DFT results

formula; space group; system; method; result
triclinic CdGaAlSSe3; #1; under biaxial strain of +1% in the (001) plane; HSE12; "computed smallest direct gap 3.233 eV; energy difference ΔE with respect to the unstrained lattice 0.695 meV per atom; ⟨σ∥⟩ (tension positive) 0.430 GPa"
LiZn2ScO4; I-42m; -; DFT-HSE06; "computed smallest direct gap 4.546 eV; hole eff. mass (directional harmonic avg.) 2.503 mₑ; Hill-averaged shear modulus GH 36.90 GPa; VRH Young's modulus 99.33 GPa; C11 125.3 GPa; C12 96.23 GPa"
monoclinic Fr3Cs3H2F4; #12; -; r²SCANh; computed smallest direct gap 3.961 eV
In4AlAs4Sb; R3m; +0.75% shear strain between [1-100] and [11-20]; DFT-HSE06; "computed smallest direct gap 0.495 eV; energy difference ΔE with respect to the unstrained lattice 0.170 meV per atom; shear stress σs 0.254 GPa"